Simulation summary

[r2SCAN+rVV10] In4AsSe3 in No. 139: ρ = 6.66 g/cm³, signed distance to the hull of all other phases (positive above) = 80 meV per atom, cohesive energy (E_coh) = 3.22 eV/atom, density of states at the Fermi level = 0.33 per eV per atom
[r2SCAN+rVV10] KGeP in No. 186: ρ = 3.20 g/cm³, signed distance to the hull of all other phases (positive above) = 21 meV per atom, cohesive energy (E_coh) = 3.24 eV/atom
[r2SCAN meta-GGA] Pd12Mn3Hf in No. 123: ρ = 11.13 g/cm³, signed distance to the hull of all other phases (positive above) = 4 meV per atom, cohesive energy (E_coh) = 4.58 eV/atom, density of states at the Fermi level = 0.62 per eV per atom
[r2SCAN meta-GGA] MgPbF6 in No. 148: ρ = 5.22 g/cm³, signed distance to the hull of all other phases (positive above) = -34 meV per atom, cohesive energy (E_coh) = 3.98 eV/atom